{"formula": "CsLiZnS2", "sg": "I-4m2", "xc": "PET-MAD-S 1.6 (machine-learned potential)", "elastic tensor component C44 [GPa]": 18.53, "isotropic Poisson ratio (VRH)": 0.213, "polycrystalline P-wave velocity [km/s]": 3.988, "shear sound speed (polycrystalline) [km/s]": 2.410, "Debye temperature from elastic wave velocities [K]": 278.1}
{"formula": "Hf4Si2GeZn", "sg": "P-6m2, hexagonal", "xc": "r2SCAN+SOC", "E_form [eV/atom]": -0.37}
{"formula": "CaGe3Te4", "sg": "Pm, monoclinic", "xc": "r2SCAN-L", "volume per atom [A^3/atom]": 29.3}
{"formula": "Nb3C4", "sg": "Immm, orthorhombic", "xc": "PBEsol", "D(E) averaged from about 0.2 eV below to about 0.2 eV above EF [states/eV per atom]": 0.451, "VRH shear modulus G [GPa]": 118.4, "isotropic Young's modulus in the Voigt–Reuss–Hill (VRH) scheme [GPa]": 311.2, "isotropic Poisson ratio (VRH)": 0.314, "polycrystalline P-wave velocity [km/s]": 7.573, "shear sound speed (polycrystalline) [km/s]": 3.941}
{"formula": "Rb2Au6SnGe", "sg": "R3m, rhombohedral", "xc": "LDA", "D(E) averaged from about 0.2 eV below to about 0.2 eV above EF [states/eV per atom]": 0.160}
{"formula": "HfVO4", "sg": "C2/m, monoclinic", "case": "+2.4% biaxial strain in the (001) plane, other dimensions held", "xc": "PET-OMat-S (machine-learned potential)", "E(ε) − E(0) [meV atom⁻¹]": 15.50, "average in-plane stress (σxx + σyy)/2 (tensile > 0) [GPa]": 7.252}
{"formula": "LuSc2ZnN", "sg": "P4/mmm", "xc": "r²SCAN", "E_form [eV/atom]": -1.06}
{"formula": "ScZrP2", "sg": "R-3m, rhombohedral", "case": "-1.2% uniaxial strain along [0001]", "xc": "r²SCAN", "calculated band gap [eV]": 0.00}